DFT results

GdCo2B2 [I4/mmm] by PBEsol+SOC → N(E) within ~0.2 eV of EF 0.359 states/eV per atom, largest local magnetic moment (spin contribution) 6.763 μ_B, maximum magnitude of the site-projected orbital moment 0.030 μ_B
(100) VW3N4 surface [Imm2], 5.7-Å-thick slab by PBEsol → N(E) within ~0.2 eV of EF 0.554 states/eV per atom
Nb3Se2 [I4/mmm] by r²SCAN+D3(BJ) → N(E) within ~0.2 eV of EF 0.395 states/eV per atom
(001) SrRhAs surface [P2_13], 13.0-Å-thick slab by mBEEF → N(E) within ~0.2 eV of EF 0.485 states/eV per atom
FeRh2Al3 [P4/mmm], (101) surface, 8.3 Å film by PBEsol → N(E) within ~0.2 eV of EF 0.559 states/eV per atom, spin polarisation near the Fermi level -44.98 %, largest local magnetic moment (spin contribution) 1.656 μ_B
BaMgAg [Pnma], (001) surface, 13.5 Å film by r²SCAN+SOC → N(E) within ~0.2 eV of EF 0.728 states/eV per atom
(11-20) hcp gold surface [P6_3/mmc], 8.5-Å-thick slab by r2SCAN (remark: doubtful) → N(E) within ~0.2 eV of EF 0.214 states/eV per atom
(110) MgSc3Ni2 surface [P4/mmm], 8.9-Å-thick slab by MVS → N(E) within ~0.2 eV of EF 0.647 states/eV per atom
(110) Ta8Co surface [I4/mmm], 20.3-Å-thick slab by HISS → N(E) within ~0.2 eV of EF 0.681 states/eV per atom
(101) Ti3FeIr2 surface [P4/mmm], 8.4-Å-thick slab by BLYP (remark: doubtful) → N(E) within ~0.2 eV of EF 0.749 states/eV per atom
(010) HfZr2Rh2NiAl3 surface [Amm2], 18.2-Å-thick slab by WC → N(E) within ~0.2 eV of EF 0.706 states/eV per atom
Sc3PtGa5 [P-62m] by HSE06 → N(E) within ~0.2 eV of EF 0.184 states/eV per atom
Zr3ZnN [Cmcm] by r²SCAN+rVV10 → N(E) within ~0.2 eV of EF 0.649 states/eV per atom
(100) BaMn2PAs surface [I4mm], 7.6-Å-thick slab by r2SCAN → N(E) within ~0.2 eV of EF 0.484 states/eV per atom, spin polarisation near the Fermi level -0.37 %, largest local magnetic moment (spin contribution) 3.223 μ_B
(110) Ca5ZnIn4 surface [P4/mmm], 5.3-Å-thick slab by r²SCAN+SOC (remark: doubtful: the cells may differ in a second way, such as a distortion that only some of them made, so their differences needn't come from the stated change) → N(E) within ~0.2 eV of EF 0.589 states/eV per atom
Ir2Co2NiAl5, (110) thin film, approximately 8 Å in thickness, {101}-oriented in the parent tetragonal frame, platinum in place of the outermost aluminum by PBEsol → N(E) within ~0.2 eV of EF 0.653 states/eV per atom, spin polarisation near the Fermi level -20.04 %, largest local magnetic moment (spin contribution) 1.230 μ_B